Simulation summary

We ran r²SCAN on the (110) CsCl-type NiMn surface (film thickness 6.2 Å) and found that its work function is 4.48 eV.
When the (110) fluorite-type NiSi2 surface (film thickness 3.8 Å) is calculated with r²SCAN, the work function is 4.50 eV. Experimentally, NiSi2 (Fm-3m) has a work function of 5.03 eV.